Computed values

compound; space group; system; functional; remark; result
cubic Mo1 Ti1 V4; F-43m; -; AM05; doubtful: the average over energy may be far from the value at the Fermi level itself, and can even change the other way; electronic DOS in a window of about ±0.2 eV centered on the Fermi energy 1.614 states/eV per atom
tetragonal Au5 Ta1; P4/mmm; under uniaxial strain of -0.75% in the [100] direction; r²SCAN; -; "electronic DOS in a window of about ±0.2 eV centered on the Fermi energy 0.429 states/eV per atom; strain energy E_s 0.384 meV/atom; applied uniaxial stress (σ > 0 for tension) -0.787 GPa"
orthorhombic Sb2 Se1 Te1 Ti2; Imm2; pressurized to 1.5 GPa; HSE06; -; electronic DOS in a window of about ±0.2 eV centered on the Fermi energy 0.132 states/eV per atom
D019 Ti3Sn; -; -; HSE06; -; electronic DOS in a window of about ±0.2 eV centered on the Fermi energy 0.797 states/eV per atom
tetragonal In2 La2 O1 Sc2; I4/mmm; -; SG4; doubtful: the average over energy may be far from the value at the Fermi level itself, and can even change the other way; electronic DOS in a window of about ±0.2 eV centered on the Fermi energy 0.656 states/eV per atom
hcp Hf; P63/mmc; -; WC; -; "electronic DOS in a window of about ±0.2 eV centered on the Fermi energy 0.825 states/eV per atom; Fermi-surface average of v_F 3.509 10⁵ m/s"
tetragonal Ag2 La1 Y3; P4/mmm; under uniaxial strain of +2.4% in the [110] direction; r2SCAN+SOC; -; "electronic DOS in a window of about ±0.2 eV centered on the Fermi energy 1.045 states/eV per atom; strain energy E_s 2.895 meV/atom; applied uniaxial stress (σ > 0 for tension) 1.373 GPa"
trigonal Co1 Ru7 W2; P3m1; [1-100]–[0001] shear strain: +2.25%; r²SCAN; -; "electronic DOS in a window of about ±0.2 eV centered on the Fermi energy 0.855 states/eV per atom; spin polarisation in the vicinity of the Fermi level -3.26 %; maximum atom-resolved spin moment 1.536 μ_B"
monoclinic Ge1 Ir1; C2/m; -; r²SCAN; -; "electronic DOS in a window of about ±0.2 eV centered on the Fermi energy 0.324 states/eV per atom; polycrystalline shear modulus in the Voigt-Reuss-Hill approximation 92.83 GPa; Hill Young's modulus E_H 241.3 GPa; Poisson's ratio ν_H in the Hill approximation 0.300; isotropic aggregate V_P 4.864 km/s; polycrystalline transverse sound velocity 2.601 km/s"
2H-NbSe2; -; under uniaxial strain of +4.5% in the [1-100] direction; LDA; -; electronic DOS in a window of about ±0.2 eV centered on the Fermi energy 0.978 states/eV per atom
rhombohedral Au1 Ba2 Co1; R3m; keeping the Ba2IrAu lattice; PBEsol; -; "electronic DOS in a window of about ±0.2 eV centered on the Fermi energy 1.345 states/eV per atom; spin polarisation in the vicinity of the Fermi level -43.33 %; maximum atom-resolved spin moment 1.091 μ_B"
orthorhombic Ni5 Sn1; Cmmm; -; r2SCAN-L; -; electronic DOS in a window of about ±0.2 eV centered on the Fermi energy 1.413 states/eV per atom